Computed values

Compound & Symmetry & Functional & Result \\
\hline
C10H8N2OS2 & P-1 & r2SCAN+rVV10 & d_NN(C–H) 1.08 Å; d_NN(C–O) 1.23 Å; closest N–N contact distance 1.27 Å; d_NN(C–N) 1.36 Å; closest C–C contact distance 1.39 Å; d_NN(C–S) 1.69 Å \\
AlB2-type CrB2 & P6/mmm & r2SCAN & closest B–B contact distance 1.71 Å; d_NN(Cr–B) 2.30 Å \\
Bi3Mn2Sb3O14 & R-3m & r2SCAN+U & d_NN(Sb–O) 1.95 Å; d_NN(Mn–O) 2.02 Å; d_NN(Bi–O) 2.36 Å \\
Ta2NbRu3 & Pmma & r2SCAN & d_NN(Nb–Ru) 2.63 Å; d_NN(Ta–Ru) 2.70 Å \\